Simulation summary

compound; symmetry; system; theory; average volume per atom [Å³ per atom]
AlBN2; P3m1; biaxially strained by -1% in the (0001) plane; DFT (LDA); 7.9
Zr2Cu2GeSiP2; P-4m2; -; r²SCAN+D3(BJ); 15.2
BaSrNBr; R3m; -; vdW-DF; 28.2
Se2Br; C2/m; -; PET-MAD-S 1.6+D3(BJ) (machine-learned potential); 28.0
Hg4S3Se; Pmm2; -; DFT (r2SCAN); 26.9
VIrSn; F-43m; -; DFT (PBEsol); 18.2
CaCu2In; P4/mmm; -; hybrid DFT (HSE06); 19.9
GeTl2Se2O8; R-3m; -; DFT (PBEsol); 15.5
LaYO3; P-3m1; -; PET-OMat-S (machine-learned potential); 15.2
spinel Ni2GeO4; -; biaxially strained by -2% in the (001) plane; hybrid DFT (HSE06); 9.7
CeTaSbO; P4/nmm; -; TM; 19.6
BaCdAl; I4/mmm; -; PET-OMAD-S (machine-learned potential); 29.9